DFT results

Crystal, Case, Functional, Remark, Result
"OH/NH-terminated β-Si3N4(0001) (6.0 OH nm⁻², 6.0 NH nm⁻²)", "band of the N-H stretch of hydrogen-bonded NH bonded to two Si (9 modes per cell), 1.5 nm² surface cell", PBEsol, such values missed their lab check in r2SCAN+rVV10, harmonic wavenumber (intensity-weighted mean) 3213 cm-1
unsupported 6-cation-layer HfO2 (110) slab cleaved from the tetragonal P42/nmc phase, "reference cell for hkl: 3.6 × 3.6 × 5.2 Å, O → NH substitutions per face: 1 per 26 Å²", PBEsol on r2SCAN+rVV10 geometries, "not checked against measurements; the film left that phase as it relaxed, and what it became depends on the search; sensitive to the arrangement of H", magnitude of the difference between its faces' vacuum levels 0.00 eV
interstitial Te inside the layer in free-standing monolayer GaTe, -, HSE06, the same atoms are lower as another defect; one charge is never the lowest in HSE06 (negative U); such values missed their lab check, transition level above valence band (0/-1) 2.41 eV; transition level below conduction band (0/-1) -0.24 eV; transition level relative to the vacuum level (0/-1) -3.32 eV; transition level above valence band (-1/-2) 2.10 eV; transition level below conduction band (-1/-2) 0.08 eV; transition level relative to the vacuum level (-1/-2) -3.63 eV
the reaction SiClI2* → SiClI* + I* on Ni/Si-terminated NiSi(111), -, harmonic transition-state theory on optB88-vdW//rev-vdW-DF2, the same calculation in rev-vdW-DF2 missed its lab check on barriers; the surface itself rearranges; a bond is so stretched that an adsorbate may be little more than its pieces, "log10 of the backward rate constant in s⁻¹ (300 °C, per site at unit coverages) 6.4"
amorphous Ga-Zn-O with Ga:Zn = 2:1, "Zn atom (neighbours O at 1.96, 1.98, 1.98, 2.02 and 2.36 Å; nearest metal Ga at 3.07 Å; 2.06 Å from the defect) at an O vacancy holding one H (charge 0; as H on metal; the missing O was bonded to 2 Ga and 1 Zn; nearest metals Ga at 1.6 Å, Ga at 1.8 Å, Zn at 2.1 Å, Ga at 3.2 Å and Ga at 3.3 Å)", LAK on r2SCAN geometries, a learned potential made the glass; this form is never the stable one in HSE06, net s spin on the atom (in its PAW sphere) -0.001 electrons; net p spin on the atom (in its PAW sphere) -0.001 electrons; net d spin on the atom (in its PAW sphere) 0.001 electrons
reaction NbCp(CO)2* → NbCp(CO)* + CO* on Si-terminated NbSi2(10-12), -, harmonic transition-state theory on optB88-vdW//rev-vdW-DF2, the same calculation in rev-vdW-DF2 missed its lab check on barriers; the surface itself rearranges, "log10 of the forward rate constant in s⁻¹ (200 °C) 8.1; log10 of the forward rate constant in s⁻¹ (300 °C) 9.0; log10 of the forward rate constant in s⁻¹ (400 °C) 9.5; log10 of the backward rate constant in s⁻¹ (300 °C, per site at unit coverages) 3.5"
elementary step Ti(NH3)* → Ti* + NH3* on the N/Ti-terminated TiN(100) slab, -, harmonic transition-state theory on r2SCAN+rVV10//rev-vdW-DF2, the same calculation in rev-vdW-DF2 missed its lab check on barriers, "log10 of the forward rate constant in s⁻¹ (200 °C) 8.3; log10 of the forward rate constant in s⁻¹ (300 °C) 9.0; log10 of the forward rate constant in s⁻¹ (400 °C) 9.5; log10 of the backward rate constant in s⁻¹ (300 °C, per site at unit coverages) 11.9"
a-InGaZnO4 cooled at a rate of 3 × 10¹² K/s, "O atom (bonded to 2 Ga and 2 Zn; 2.54 Å from the defect) at an O vacancy holding one H (charge +1; as H on metal; the missing O was bonded to 2 In, 1 Ga and 1 Zn; nearest metals In at 2.1 Å, Zn at 2.2 Å, Ga at 2.2 Å, In at 2.8 Å and Ga at 3.3 Å)", HSE06 on r2SCAN geometries, such values missed their lab check; a learned potential made the glass; includes a lasting rearrangement of the glass, quadrupole coupling C_Q of ¹⁷O 2.84 MHz